Simulation summary

gas-phase reaction Ti(iPr)4 → TiH(iPr)3 + propene / PBE0-D3(BJ) (remark: not checked against measurements) / ΔH(298 K) of reaction: 128.5 kJ mol⁻¹ / reaction entropy at 298 K and 1 bar: 188 J/(mol K)
gas-phase reaction Bi(NEt2)3 → BiH(NEt2)2 + EtN=CHMe / ωB97M-V//PBE0-D3(BJ) (remark: not checked against measurements) / ΔH(298 K) of reaction: 75.7 kJ mol⁻¹ / ΔG_r at 298 K and 1 bar: 16 kJ mol⁻¹ / ΔG_r at 500 K and 1 bar: -27 kJ mol⁻¹ / ΔG_r at 700 K and 1 bar: -70 kJ mol⁻¹
gas-phase oxidative-addition pathway from RhH(CO)3 + H2 to RhH3(CO)3 / ωB97M-V//ωB97X-D3(BJ) (remark: this method missed its lab check on transition metals' reaction enthalpies) / molar reaction enthalpy Δ_rH at T = 298 K: -21.9 kJ mol⁻¹ / ΔG of reaction at 100 °C and 1 bar: 26.4 kJ mol⁻¹ / ΔG of reaction at 200 °C and 1 bar: 39.7 kJ mol⁻¹ / ΔG of reaction at 300 °C and 1 bar: 53.1 kJ mol⁻¹ / ΔG of reaction at 400 °C and 1 bar: 66.5 kJ mol⁻¹
gas-phase reaction SiBr3N(CH3)2 → CH3NCH2 + SiHBr3 / CCSD(T)//PBE0-D3(BJ) (remark: not checked against measurements) / enthalpy change for the reaction at 298 K: 164.6 kJ mol⁻¹